Simulation summary

## orthorhombic LaSbN2I2 (space group Pmm2), pressure: 1 GPa
PBE+D3(BJ) results
remark: doubtful
density of states within about 0.2 eV of the Fermi energy: 0.266 states/eV per atom

## tetragonal Cu-In compound CuIn (space group P4/mmm), input structure: Cmmm, No. 65
DFT (r2SCAN) results
density of states within about 0.2 eV of the Fermi energy: 0.345 states/eV per atom
energy difference ΔE with respect to the P4/mmm phase: -0.12 meV/atom

## NbW2Ge3Si3 (space group I4mm), -2% biaxial strain in the (100) plane
DFT (r2SCAN) results
density of states within about 0.2 eV of the Fermi energy: 0.221 states/eV per atom
average of the two in-plane principal stresses (tension taken as positive): -8.221 GPa

## tetragonal Pd-Ag-Al compound PdAgAl4 (space group P4/mmm), with the lattice vectors of PdCuAl4
LDA (VWN) results
density of states within about 0.2 eV of the Fermi energy: 0.320 states/eV per atom

## SnZn3Se2Te2 (space group Pm)
DFT (LDA) results
density of states within about 0.2 eV of the Fermi energy: 0.283 states/eV per atom

## MgPd3 (space group Pm-3m), on the lattice of MgAg3
DFT-PBE results
density of states within about 0.2 eV of the Fermi energy: 1.052 states/eV per atom
free-carrier plasma energy averaged over all directions: 5.244 eV
orientation-averaged ρλ product: 9.592 10⁻¹⁶ Ω m²

## orthorhombic Co-Pt-Ni compound CoPt2Ni (space group Pmmm)
DFT-PBEsol results
density of states within about 0.2 eV of the Fermi energy: 1.117 states/eV per atom
⟨vF⟩: 3.258 10⁵ m/s
spin polarisation in the vicinity of the Fermi level: -53.51 %
maximum spin magnetic moment on a single atom: 1.996 Bohr magnetons

## cubic silver mercury silicide Ag2HgSi (space group F-43m)
PBE+D3(BJ) results
density of states within about 0.2 eV of the Fermi energy: 0.467 states/eV per atom
⟨vF⟩: 7.471 10⁵ m/s